We ran PBEsol ΔSCF on r2SCAN+rVV10 geometries on an O atom (in C8H21HfN2O; bonded to H and Hf; accepting an H bond from O) of the adsorbed product of the step O-Hf(NEt2)3* + H2O → O-Hf(NEt2)2(OH)* + HNEt2 (earlier: Hf(NEt2)4 binds at O-H and loses NEt2 as HNEt2) on α-cristobalite SiO$_2$(101) with 4.9 Q³ silanols/nm² (coverage = 0.61/nm2) (remark: not checked against measurements; the product may have lower forms) and found that its O 1s core-level shift with respect to O bound to 2 H atoms in gaseous H$_2$O is -2.83 eV.